DFT results

formula; space group; case; experimental value; method; result
C-type Y2O3; -; -; band gap = 5.6 eV (cubic), density = 5.03 g/cm³ (cubic, theoretical density); HSE06; "calculated smallest direct band-gap energy Eg,dir 5.72 eV; D_calc 5.05 g/cm^3"
Tl2CS3; #15; (31-2)-oriented surface; -; r²SCAN+rVV10; surface energy per unit area 0.28 J/m²
SiNH; #29; -; -; r²SCAN+rVV10; total magnetic moment per atom 0.00 Bohr magnetons per atom
Sc2Si2Te3Se3; #1; -; -; r²SCAN; calculated VBM–CBM gap 1.19 eV
Zn8FeGa3O9N3; #1; -; -; r²SCAN; "shear modulus G 50 GPa; modulus of elasticity 135 GPa"
Ti2PdBi; #139; -; -; a learned potential, on a structure that the potential relaxed and DFT didn't; "MLIP-relaxed volume (no DFT relaxation) 20.99 Å^3/atom; formation energy from a machine-learning potential on its own relaxed structure without DFT relaxation -0.138 eV per atom; MLP-predicted formation energy with respect to competing phases for a structure relaxed by the MLP only, without DFT 265 meV per atom"
Zr8O3N6; #166; -; -; r²SCAN; total magnetic moment per atom 0.00 Bohr magnetons per atom
MgBe2(PO4)2; #165; -; -; r²SCAN; total magnetic moment per atom 0.00 Bohr magnetons per atom
Ag3AsSe4; Pmn21; -; -; r²SCAN+rVV10; total magnetic moment per atom 0.00 Bohr magnetons per atom
Al2CS; #26; -; -; r²SCAN; compression modulus 119 GPa
TiTa3S6; Pmma; (100) surface, slab: large; -; r²SCAN; ΔE_H* (r2SCAN) -0.48 eV
Rb2ZnO2; #72; -; -; r²SCAN+rVV10; total magnetic moment per atom 0.00 Bohr magnetons per atom